{"compound": "Y2CuS2Te2O14", "space_group": "P-1", "system": "Al substituting for S, 1 in 6", "method": "r2SCAN meta-GGA", "net spin moment of the cell [μB]": 0.000, "largest spin moment on one atom [μB]": 0.000}
{"compound": "MnBi2GeS6", "space_group": "R3, no. 146", "system": "neutral bismuth vacancy (V_Bi) (site 1 of 2), calculated in a cell of 30 atoms", "method": "DFT (PBEsol)", "remark": "not the ground state; doubtful: the moment doesn't fit the electron count, so bands are partly filled on this k-mesh", "net spin moment of the cell [μB]": 8.271, "largest spin moment on one atom [μB]": 2.789}